strontium calcium indium arsenide Sr2CaIn2As4 in C2/m, No. 12; optB88-vdW (remark: doubtful: it includes the strain energy of another functional's geometry); energy relative to the composition-weighted average of Sr3In2As4 and Ca3In2As4 in their C2/m forms: -4.116 meV atom⁻¹